Simulation summary

tetragonal Cu₄La₄O₄SSe₃ [P4mm, No. 99] by r²SCAN => gap slope with pressure -9.8 meV/GPa, calculated gap slope with log volume 0.80 eV, hydrostatic bulk modulus 81.7 GPa
hexagonal magnesium boron nitride [P6₃/m, No. 176] by r²SCAN => gap slope with pressure 35.5 meV/GPa, calculated gap slope with log volume -4.98 eV, calculated least direct gap slope with log volume -4.63 eV, hydrostatic bulk modulus 140 GPa